Crystal, Symmetry, Case, Functional, Remark, ΔEf [eV per atom]
Ge3O4, Pbam, -, PBEsol, -, -1.38
uranium oxysulfide, P4/nmm, -, OFR2, doubtful: it includes the strain energy of another functional's geometry, -2.57
MgIrP, P-62m, -, HSE06, doubtful: it includes the strain energy of another functional's geometry, -0.75
Ni2SSe3, C2/m, -, r2SCAN+D3(BJ), -, -0.36
InGa2Sb3, Cmc21, -, r2SCAN, -, -0.21
Cs2CdGeTe4, I-42m, -, r2SCAN+D3(BJ), -, -0.75
Ta3W2Mo, P3m1, -, optPBE-vdW, doubtful: it includes the strain energy of another functional's geometry, -0.07
CdHgOSe, Pca21, -, MACE-MPA-0 (machine-learned potential), -, -0.59
MgAuO2, Cmmm, -, PBEsol, doubtful: two programs disagree under PBEsol, -1.44
BaCa3Se4, P4/mmm, -, PBEsol, -, -1.99
Fe7InC2, Fm-3m, -, HSE06, -, 0.20
CaMgAuIn, C2/m, -, r2SCAN+SOC, -, -0.62
AgBi2S3Cl, P21/m, -, PBEsol+D3(BJ), doubtful: it includes the strain energy of another functional's geometry, -0.56
CaPtGe, P213, -, r2SCAN, -, -0.95
Ba2AgSi, R3m, -, r2SCAN+SOC, doubtful: it includes the strain energy of another functional's geometry, -0.36
TlCrO2Cl2, Pmm2, "two-dimensional (2D) nanosheet, 1 ML", rVV10, -, -1.18
La2AgAs2O, C2/m, -, HSE06, -, -1.85
TaNbNi2Al4, Cm, -, r2SCAN, -, -0.25
CdYCu, P-62m, -, PET-MAD-S 1.6 (machine-learned potential), -, -0.34
LuInSc2Tl4Se8, C2/m, -, r2SCAN, -, -1.26
ScTiIrNi, F-43m, -, r2SCAN+rVV10, -, -0.72
In3Ga2As2Sb3, C2, -, N12, -, -0.13
Cs2CaZn2Se2S2, C2/m, -, PBEsol, -, -1.24
Nb4Sn3, I4/mmm, -, mBEEF, doubtful: it includes the strain energy of another functional's geometry, -0.18